First-principles data

r2SCAN+D3(BJ) run on C₆NbSi₃Ta₂ [P3m1] finished: density of states within about 0.4 eV of the Fermi level = 0.316 states/eV per atom
PET-MAD-S 1.6 (machine-learned potential) run on Au₃CaSc₂ [P4/mmm] finished: formation energy = -0.85 eV per atom